Computed values

* rhombohedral BeTiO3 (R-3c): r²SCAN+rVV10 B_0 240 GPa
* rhombohedral Y2Ru3Ge (R-3m): DFT (r2SCAN) B_0 148 GPa